DFT results

Compound	Space group	Functional	Formation energy referenced to the Pm phases of Rb3NaAu2Sb2 and Rb3NaAu2Bi2 [meV per atom]
Rb3NaAu2BiSb	#6	PBEsol	2.928